Calculated properties

Task: estimate the HSE06+D3 result for a sheet of Ga4TeS3 [Cm] (1 layer).
Answer: mean nearest-neighbor separation 2.381 Å, geometric thickness (center to center of the outermost atoms) 4.885 Å, unit-cell parameter a 3.736 Å and lattice parameter b 6.425 Å